DFT results

The reaction O-H* + InCp → O-In* + CpH (InCp = (cyclopentadienyl)indium) on non-crystalline HfO2 with 6.7 surface OH groups per square nanometer (lateral cell area: 1.19 nm²) was studied in optB88-vdW//r²SCAN+rVV10 (remark: r2SCAN+rVV10 missed its lab check on barriers; one patch of a glass that a learned potential made), where its activation barrier from the adsorbed state equals 0.80 eV and its apparent barrier (transition state vs. separated reactants) equals -0.14 eV.
Within transition-state theory on r²SCAN+rVV10, the reaction Mo(CO)6 → Mo(CO)5* + CO* at a full inhibitor layer of ethanethiol (bound by EtSH → C2H5S* + ½ H2; 5.0 per nm²) on clean TiN(100) (1.78 nm² supercell, gas pressure 10 Pa) (remark: not checked against measurements; its electronic state is in doubt; with estimated vibrations) is found to have a log10(A / s⁻¹) for the reaction from the adsorbed state at 250 °C of 10.6 and a log10(k/s⁻¹) from the adsorbed state at 250 °C of -9.9.
Within transition-state theory on rev-vdW-DF2//r²SCAN+rVV10, the reaction SiH2(NEt2)2 → SiH2(NEt2)* + NEt2* (SiH2(NEt2)2 = bis(diethylamino)silane) at a full inhibitor layer of butanethiol (bound by BuSH → C4H9S* + ½ H2; 6.1 per nm²) on pristine W(110) (1.48 nm² supercell, gas pressure 10 Pa) (remark: not checked against measurements; from a constrained structure, not a true saddle; the final products' energy is unknown; the inhibitors move aside, over an unknown barrier; with estimated vibrations) is found to have a log10 of net reaction events per site per second at 150 °C, disregarding competing reactions of -106.3, a log10 of net reaction events per site per second at 250 °C, disregarding competing reactions of -86.5 and a log10 of net reaction events per site per second at 350 °C, disregarding competing reactions of -73.0.
Within transition-state theory on rev-vdW-DF2//r²SCAN+rVV10, the reaction [C4H9S]* + Cu(hfac)2 → hfac* + [C4H9S]Cu(hfac)* (Cu(hfac)2 = bis(hexafluoroacetylacetonato)copper) at a full inhibitor layer of butanethiol (bound by BuSH → C4H9S* + ½ H2; 6.1 per nm²) on pristine Cu(111) (1.48 nm² supercell, gas pressure 10 Pa) (remark: not checked against measurements; a higher saddle may lie on the way; a product has no bond to the surface, and might desorb; a surface atom is drawn up, over an unknown barrier; an inhibitor lifts off the surface, over an unknown barrier; from a constrained structure, not a true saddle; includes a rearrangement of the surface; the top may be a constrained point on the way into the layer; with estimated vibrations) is found to have a log10 of the reverse rate constant in s⁻¹ at 250 °C of 2.3.
TiBr4 adsorbed on a full inhibitor layer of (dimethylamino)trimethylsilane (bound by SiMe3(NMe2) → SiC5H14N* + ½ H2; 1.9 per nm²) on bare Ru(0001) (1.57 nm² cell) was studied in transition-state theory on rev-vdW-DF2//r²SCAN+rVV10 (remark: not checked against measurements; it binds more strongly between the inhibitors; the adsorbed precursor is ionized, so this holds only at about one per cell; with estimated vibrations), where its activation energy for molecular desorption from the Arrhenius equation at 400 °C equals 0.49 eV, its log10(k_des/s⁻¹) for molecular desorption at 250 °C equals 12.0 and its log10(k_des/s⁻¹) for molecular desorption at 400 °C equals 13.1.
Bis(ethylcyclopentadienyl)ruthenium adsorbed on a full inhibitor layer of aniline (bound by aniline → C6H6N* + H*; 1.4 per nm²) on dried a-SiO2 with strained, exposed Si sites and 1.4 free OH/nm² (lateral cell area: 1.45 nm²) was studied in r²SCAN+rVV10 (remark: one patch of a glass that a learned potential made; the slab has a lower form), where its nearest-neighbour distance from the molecule's C to surface H equals 2.08 Å, its precursor Ru height above the top non-hydrogen atom of the undisturbed layer equals 1.0 Å and its net Bader charge of the adsorbed molecule equals 0.06 e.